First-principles data

Cl substituting for Si at the metastable form of the coincidence interface of C54 TiSi2(001) with N-terminated TiN(111), substituting on the most open Si site, one solute atom per 1.38 nm², matched at 7:19 surface cells, rotated by 4.2°, TiN strained by -3.1% and -3.6%, with a the shortest axis and c the longest by r2SCAN (remark: not checked against measurements; an idealized interface, with no sites tried inside the TiN; the clean interface may be only metastable) -> segregation energy from a substitutional site in bulk TiSi2 (negative if bound) -1.39 eV
amorphous In-Ga-Zn-O (In:Ga:Zn = 3:2:1), In atom (bonded to 6 O; 3.31 Å from the defect) at interstitial H (charge +1; as a hydroxyl; nearest metals Zn at 2.3 Å, Ga at 2.4 Å, In at 2.6 Å, Ga at 3.0 Å and In at 3.0 Å) by LAK on r2SCAN geometries (remark: such values missed their lab check, which had only other elements; a learned potential made the glass) -> quadrupole coupling C_Q of ¹¹⁵In 223 MHz
layered hexagonal AlN co-doped with 16.7 cat% Ca and 16.7 cat% Ti, held flat, wz (0001) in-plane lattice, ε_∥ = +3%, 1 SQS, Al32Ca8Ti8N48 by LDA (remark: not checked against measurements) -> energy relative to the wurtzite film 112.9 meV per formula unit
Si, Pt–Se defect pair (PtSi–SeSi), charge +1, spin 1/2, about C1 symmetry, nucleus: Se with 3 Si at 2.43 Å and 1 Pt at 2.52 Å, part of the defect, 2.52 Å from the atom with the most spin by HSE06 (remark: sensitive to the k-mesh; rough, as it's sensitive to the k-mesh; the isotropic part lacks core polarization; in a test radical the isotropic part was over 25% off the all-electron value) -> isotropic ⁷⁷Se hyperfine coupling a -28.5 MHz, axial ⁷⁷Se hyperfine coupling b (A∥ = a + 2b) -3.50 MHz
romarchite (SnO), substitutional Pd impurity at the Sn site (PdSn) by DD-RSH-CAM (remark: a further charge may be stable; this method missed its lab check) -> highest stable charge 0.00 e, lowest stable charge -2 e
AlN, substitutional K impurity at the Al site (KAl), total magnetization (μB): 0 for q = +2, 1 for q = +1 by DD-r2SCAN (remark: the spin is unsure; may be a broken-symmetry spin state; such barriers missed their lab check, and real ones can be far lower) -> classical capture barrier from the configuration-coordinate curves (hole capture at charge +1) 0.04 eV, Marcus capture barrier (hole capture at charge +1) 0.03 eV
interstitial O near the interface of amorphous HfO2 on amorphous Al2O3, 0.1 Å into the amorphous Al2O3 from interface 2, bonded to 1 Al + 2 Hf + 1 O at charge 0, bonded to 1 Al + 2 Hf at charge -2 by HSE06 (remark: one site in one model) -> net spin moment (charge state 0) 0.00 μB, length of the O atom's shortest bond, to O (charge state 0) 1.452 Å, intrinsic atomic orbital (IAO) charge of the O atom (charge state 0) -0.41 e
2H-MoTe2 (P63/mmc), interstitial Al, in the growth that favours it most, with chemical potentials relative to the elements of -0.78 eV for Al by r2SCAN+rVV10 with HSE06 band edges (remark: a lower state may be missing; not checked against measurements) -> formation energy with Fermi level at valence band top (charge 0) 2.57 eV, formation energy with Fermi level at valence band top (charge -1) 3.14 eV
bixbyite In2O3 (Ia-3), N–vacancy defect pair (NO–VIn), at the In site with 6 O neighbors (average distance 2.19 Å), spin moment 0 μB in the +2 charge state and 1 μB in the +1 charge state by HISS (remark: it has rearranged away from the named sites; one charge is never the lowest (negative U); the host also self-traps holes; such values missed their lab check) -> emission width at 0 K (hole capture at charge +1) 0.60 eV
ordered Hf0.5Zr0.5O2 (Pc), substitutional Pt impurity at the Hf site (PtHf), polar orthorhombic, layer-by-layer Hf/Zr ordering on (001), defect charge -1, total spin 1/2, defect point group ≈ C1 by DD-PBE0 on HSE06 geometries -> net spin on all the Hf atoms 0.00 electrons, net spin on all the O atoms 0.34 electrons, net spin on all the Pt atoms 0.66 electrons, net spin on all the Zr atoms 0.01 electrons
Ta3N5 glass, reaction Ta-N + NH3 → Ta-NH2 + H-N of one molecule with one Ta-N bond, one scissile bond of 1.97 Å selected for a low-lying transition state, with 5 N around the target Ta and 3 Ta around the leaving N, whose other bonds are at 100° and 135° to it by r2SCAN on r2SCAN+rVV10 geometries (remark: not checked against measurements; a learned potential made the glass; other bonds change too; the search is unsure in glasses with a metal) -> energy of the molecule beside the bond before it reacts (relative to the free gas and the empty glass) 0.21 eV
germanium (100)-(2×1) with a single chlorine on each dimer atom, etch step (*Ge)GeCl3 + Br(g) → *Ge• + GeBrCl3(g) (Br• breaking the last Ge-Ge back bond; once the site has reacted with 2 Cl2), 1.28 nm² slab cell by r2SCAN+rVV10 (remark: not checked against measurements; includes the strain of a crowded layer; without the halogen atom's spin-orbit coupling) -> adsorption energy before reaction (negative if bound) -0.31 eV, reaction energy (from the separated reactants to the separated products) -2.71 eV, reaction energy (from the separated reactants to the adsorbed products, before desorption) -3.05 eV
Pt(111) slab with a single Zr-for-Pt substitution at 4.6 Å depth by BEEF-vdW on rescaled rev-vdW-DF2 geometries (remark: the same calculation in rev-vdW-DF2 missed its lab check on pure metals) -> substitution energy (Zr taken from solid Zr, Pt returned to solid Pt) -4.32 eV
CH4 adsorbed on bare monoclinic ZrO2(001), coverage 0.93 per nm², intact by rev-vdW-DF2//r2SCAN+rVV10 (remark: the surface is metastable, as it has a lower form) -> adsorption energy (negative if bound) -0.17 eV
CH3CH(CH3)OH(ads) → CH3C(CH3)OH(ads) + H(ads) on Mo(110) at a CH2CHCHCH2 precoverage of 1.8 nm⁻², slab cell with a surface area of 1.12 nm² by harmonic transition-state theory on RPBE//rev-vdW-DF2 (remark: the layer has a lower arrangement that the search missed; any barrier to entering the layer is left out; may be too fast, as any rise to the separated fragments isn't counted) -> log10 of the reaction probability per collision from the gas (300 °C, if the layer doesn't block it) -15.0
GaP, Te–H defect pair (Te_P–H_i), spin-1/2 center with charge +1, near-Cs symmetry by DD-PBE0 on HSE06 geometries (remark: this charge is never the stable one) -> net spin on all the Ga atoms 0.46 electrons, net spin on all the H atoms 0.19 electrons, net spin on all the P atoms 0.34 electrons, net spin on all the Te atoms 0.01 electrons
amorphous In-Ga-Zn-O (In:Ga:Zn = 10:1:1), mean spectrum of 56 random O atoms, pristine, broadened by 1 eV, energies aligned to the experimental peak of ZnO by r2SCAN with a full core hole (remark: such values missed their lab check; a learned potential made the glass) -> onset of the O K-edge absorption (where the cross-section reaches 0.25 Mb) 531.45 eV, centroid of the O K-edge absorption (over 528 to 548 eV) 538.31 eV, peak energy of the O K-edge absorption (1st of 2 peaks) 533.4 eV, peak energy of the O K-edge absorption (2nd of 2 peaks) 538.1 eV
Ni vacancy on Ni/Si-terminated δ-Ni2Si(011), most stable bulk-truncated termination by RPBE (remark: not checked against measurements; may depend on the cell's size; may not be converged with the cell's size; this ideal face wouldn't be stable in equilibrium) -> effective formation energy (against the bulk, stoichiometric crystal at 300 °C) -0.30 eV
hexagonal Zr (P6_3/mmc), substitutional Pt (PtZr) by RPBE on r2SCAN geometries (remark: not checked against measurements) -> solution energy (against bulk Pt) -1.19 eV
a-Ga-Zn-O (cation ratio Ga:Zn = 1:2), O atom (bonded to 1 Ga and 2 Zn; to 1 Ga and 3 Zn without the defect; 3.46 Å from the defect) at interstitial H (charge -1; as a hydroxyl; nearest metals Zn at 2.2 Å, Zn at 2.4 Å, Zn at 2.5 Å, Zn at 2.6 Å and Zn at 2.7 Å) by r2SCAN (remark: such values missed their lab check; a learned potential made the glass; metals trap two of the electrons, and in HSE06 such forms are almost never as stable as charge +1; includes a lasting rearrangement of the glass; the sign means little, as η is near 1) -> quadrupole coupling C_Q of ¹⁷O 3.43 MHz, field-gradient asymmetry η 0.92
a-In-Ga-O (cation ratio In:Ga = 1:1), O atom (bonded to 1 In and 2 Ga at 1.82 to 2.11 Å) (the higher in coupling of 2 such), defect-free, melt-quenched sample 7 by HSE06 on r2SCAN geometries (remark: such values missed their lab check; a learned potential made the glass) -> quadrupole coupling C_Q of ¹⁷O 5.85 MHz
the gas-phase dissociation VCl3(NHtBu)⁺ → VCl2(NHtBu)⁺ + Cl by ωB97M-V//ωB97X-D3(BJ) (remark: not checked against measurements; the double hybrid and the other functionals disagree; the ion is at best metastable) -> dissociation energy at 0 K 2.67 eV
extra Si atom at an interstitial site near the SiO2/Si3N4 interface, 1.8 Å into the amorphous SiO2 from interface 1, bonded to 1 N + 2 O + 1 Si at charge +2, bonded to 2 O + 2 Si at charge 0 by HSE06 (remark: one site in one model; the defect moves or rebonds away from this site) -> net spin moment (charge state 0) 0.00 μB, length of the Si atom's shortest bond, to O (charge state 0) 1.612 Å, intrinsic atomic orbital (IAO) charge of the Si atom (charge state 0) 0.79 e
polar α-In2Se3-type monolayer In2S3 covered with a monolayer of SnSe2, 1×1 SnSe2 on the octahedral side of a 1×1 polar layer, the latter strained to match with its dipole pointing away from the interface by optB86b-vdW (remark: not checked against measurements; sensitive to the choice of valence shells) -> interlayer binding energy 20.55 meV/Å², interlayer spacing between the facing atomic planes 2.910 Å
cubic Dy2O3 (Ia-3), substitutional Nb impurity at the Dy site (NbDy), substitutional site 8a, coordination number 6 with O ligands, mean bond length at the site 2.28 Å by DD-RSH-CAM -> highest stable charge 2 e
amorphous In-Ga-Zn-O (In:Ga:Zn = 5:1:3), O atom (bonded to 2 In and 2 Zn; 2.55 Å from the defect) at interstitial H (charge -1; as H on metal; nearest metals In at 1.8 Å, In at 1.9 Å, Zn at 2.8 Å, Ga at 2.9 Å and Zn at 3.2 Å) by r2SCAN (remark: not checked against measurements; a learned potential made the glass; usually not the lowest form at this charge; without the cell's charged background, about 0.2 eV higher per unit of positive charge; with the core hole its sign may differ) -> initial-state O 1s binding-energy shift (relative to its element's mean in the defect-free film) 0.21 eV, initial-state O 1s binding-energy shift (relative to the same atom without the defect) -0.01 eV
reaction Ni(PF3)* → Ni* + PF3* on Ni/Si-terminated NiSi(010) (axes b < a < c) by harmonic transition-state theory on optB88-vdW//rev-vdW-DF2 (remark: the same calculation in rev-vdW-DF2 missed its lab check on barriers; the surface itself rearranges; no saddle, as the path falls straight to the products) -> log10 of the forward rate constant in s⁻¹ (200 °C) 7.4, log10 of the forward rate constant in s⁻¹ (300 °C) 8.2, log10 of the forward rate constant in s⁻¹ (400 °C) 8.8, log10 of the backward rate constant in s⁻¹ (300 °C, per site at unit coverages) 12.1
a-Ga-Zn-O (cation ratio Ga:Zn = 5:1), O vacancy holding two H (charge +2) by r2SCAN (remark: not checked against measurements; a learned potential made the glass; with the core hole its sign may differ) -> scatter (1σ) of the initial-state O 1s binding-energy shift (among 8 sites, each averaged over the O other than a hydroxyl's within 4 Å of the defect, relative to the same atoms without it) 0.06 eV
monoclinic HfO2, S–Y defect pair (SO–YHf), O site (3 × Hf, 2.04–2.14 Å), q = +1 by r2SCAN (remark: such values missed their lab check, which had only other elements) -> initial-state Hf 4f binding-energy shift from the perfect crystal (one atom 2.6 Å from the defect's centre) 0.25 eV, initial-state Hf 4f binding-energy shift from the perfect crystal (one atom 2.7 Å from the defect's centre) 0.19 eV, initial-state Hf 4f binding-energy shift from the perfect crystal (one atom 3.4 Å from the defect's centre) 0.23 eV, initial-state Hf 4f binding-energy shift from the perfect crystal (one atom 3.7 Å from the defect's centre) 0.30 eV, initial-state Hf 4f binding-energy shift from the perfect crystal (one atom 4.0 Å from the defect's centre) 0.41 eV
elementary reaction Rh(acac)3(ads) → Rh(acac)2(ads) + acac(ads) on the Rh(100) surface, acac: acetylacetonate by RPBE//rev-vdW-DF2 (remark: this method puts whole depositions too far uphill) -> reaction energy (each species adsorbed separately) -0.65 eV
gas-phase dissociative ionization e⁻ + NbPhF4 → NbPhF3 + F⁺ + 2 e⁻ by ωB97M-V//ωB97X-D3(BJ) (remark: not checked against measurements) -> thermochemical threshold energy at 0 K 22.75 eV
a-Ga-Zn-O (cation ratio Ga:Zn = 2:1), O atom (bonded to 3 Ga at 1.80 to 1.97 Å), defect-free, melt-quenched sample 5 by r2SCAN (remark: such values missed their lab check; a learned potential made the glass) -> quadrupole coupling C_Q of ¹⁷O 5.82 MHz, field-gradient asymmetry η 0.24